Task: estimate the HSE06@PBE result for trigonal Cs3BiSbI9 (P3m1).
Answer: calculated energy gap 2.31 eV

Q: What does rSCAN give for WV3Si2Ge2 (Pm) (+3% shear strain between [010] and [100])?
A: The calculated energy gap is 0.00 eV.

Task: estimate the PBE+D3(BJ) result for Re3SnS4Se4 (Pmm2).
Answer: calculated energy gap 0.00 eV

Q: What does PBE give for rhombohedral ordered ZnSe0.25Te0.75 (R3m) (uniaxial [0001] strain of -0.75%)?
A: The calculated energy gap is 0.63 eV.

Q: What does SCAN give for cubic SbRb3 (Fm-3m)?
A: The calculated energy gap is 1.00 eV.
Experimentally, it has a band gap of 1.0 eV (β).

Q: What does PBE give for a sheet of ZnIn2S4?
A: The calculated energy gap is 0.00 eV.

Task: estimate the rev-vdW-DF2 result for monoclinic GeSi2O6 (C2).
Answer: calculated energy gap 4.72 eV

Q: What does HSE03 give for orthorhombic SnGeSi2O8 (Cmmm) (-1.6% biaxial strain parallel to (001))?
A: The calculated energy gap is 4.01 eV.

Task: estimate the LDA result for monoclinic PtCoGeSi (P21/m).
Answer: calculated energy gap 0.00 eV

Task: estimate the PBE+D3(BJ) result for rhombohedral magnesium aluminum oxide (R3m).
Answer: calculated energy gap 4.62 eV

Q: What does HSEsol give for rhombohedral Li8HfO6 (R-3) (+1.5% biaxial strain parallel to (0001))?
A: The calculated energy gap is 7.05 eV.

Task: estimate the LDA result for orthorhombic AuCuIn (Cmcm) (+2% biaxial strain parallel to (001)).
Answer: calculated energy gap 0.00 eV

Q: What does HSEsol give for wurtzite magnesium selenide (P63mc) (+5.4% shear deformation between [0001] and [11-20])?
A: The calculated energy gap is 3.42 eV.
As measured, unstrained MgSe (zincblende, F-43m) has a band gap of 4.0 eV.

Q: What does RPBE+D3 give for orthorhombic Ba2ZnAsBi (Ima2) (uniaxial [100] strain of +2.4%)?
A: The calculated energy gap is 0.36 eV.

Q: What does PBEsol give for B2NP (P3m1) (at 2 GPa)?
A: The calculated energy gap is 0.00 eV.

Task: estimate the PW91 result for trigonal Ni6AuCu2Sn3 (P-3m1) (+1% biaxial strain parallel to (0001)).
Answer: calculated energy gap 0.00 eV